BSG dielectric containing four boron atoms per 15 silicon atoms (represented by Si$_{30}$B$_8$O$_{72}$), one HF molecule, at one cell's bottleneck, in a ring of 8 Si and 8 O atoms, centred 1.85 Å from the nearest atom of the undisturbed glass, closest contact H to O 1.63 Å by transition-state theory on r2SCAN+rVV10 (remark: not checked against measurements; the glass is a bond-switching model; may hold only below about 10^3 Pa; uncertain by an order of magnitude or more; a real film may be far more permeable) → log10 permeability coefficient (mol m⁻¹ s⁻¹ Pa⁻¹) for that cell at 25 °C, dilute gas -15.1
GeS$_2$ in non-crystalline form, one NH3 molecule, in the limiting constriction of one cell, whose centre lies 2.59 Å from the nearest atom of the undistorted network, shortest contact 2.41 Å for H···S by transition-state theory on r2SCAN+rVV10 (remark: not checked against measurements; a learned potential made the glass; may hold only below about 10^-7 Pa; one of the path's saddles is unconfirmed, so the barrier may be too low; a lower path may be missing; uncertain by an order of magnitude or more; a real film may be far more permeable) → log10 permeability coefficient (mol m⁻¹ s⁻¹ Pa⁻¹) for that cell at 25 °C, dilute gas -17.2
Y$_2$O$_3$ in non-crystalline form, one triplet O2 molecule by transition-state theory on rev-vdW-DF2 on r2SCAN+rVV10 geometries (remark: not checked against measurements; a learned potential made the glass; the search can miss sites where the gas takes an electron or reacts; for the intact gas, which may also react with the glass; may be too low, as a cell with no path isn't counted; uncertain by an order of magnitude or more; a real film may be far more permeable; in some cells the gas reacts beyond the saddle, or the gas is partly an ion, which semilocal DFT favours, or some of the gas's spin passes to the glass, or a lower path may be missing, or the top is approximate, as no saddle converged, or counted from a lower form of the glass, or one of the path's saddles is unconfirmed, so the barrier may be too low, or the barrier is only a lower bound for its path) → log10 of the permeability coefficient in mol/(m·s·Pa) at infinite dilution and 25 °C, median over 3 simulation cells -57.1, log10 of the permeability coefficient in mol/(m·s·Pa) at infinite dilution and 200 °C, median over 3 simulation cells -41.9, log10 of the permeability coefficient in mol/(m·s·Pa) at infinite dilution and 400 °C, median over 3 simulation cells -34.2
a-Si:H with 10 at.% H (H$_{12}$Si$_{108}$ model), one Kr atom, at one cell's bottleneck, in a ring of 8 Si atoms, centred 1.65 Å from the nearest atom of the undisturbed glass, closest contact Kr to H 2.54 Å by transition-state theory on r2SCAN+rVV10 (remark: not checked against measurements; a learned potential made the glass; bonds of the glass change; a lower path may be missing; uncertain by an order of magnitude or more; a real film may be far more permeable) → log10 permeability coefficient (mol m⁻¹ s⁻¹ Pa⁻¹) for that cell at 25 °C, dilute gas -115.2, log10 permeability coefficient (mol m⁻¹ s⁻¹ Pa⁻¹) for that cell at 200 °C, dilute gas -77.9, log10 permeability coefficient (mol m⁻¹ s⁻¹ Pa⁻¹) for that cell at 400 °C, dilute gas -59.0